Hg2Zn3SSe4 (R3m) was studied in LDA, where its mean atomic volume equals 23.9 Å³ per atom.